We ran r²SCAN (unrelaxed) on the B impurity occupying Si site 2 in the amorphous Ti0.50Si0.50 contact film on Si (sample 3, neighbouring atoms: 4 Ti and 4 Si) and found that its energy change on segregation from the bulk is -0.91 eV and its change in n-type Schottky barrier height is 0.01 eV.
We ran HSE06 + spin-orbit coupling on sample 4 of the a-Ti0.50(Si,Ge)0.50/Si0.5Ge0.5 contact stack with P in place of Ge in the film (site 6, coordination shell of 7 Ti, 1 Ge and 1 Si) and found that its energy change on segregation from the bulk is -1.40 eV and its change in n-type Schottky barrier height is 0.068 eV.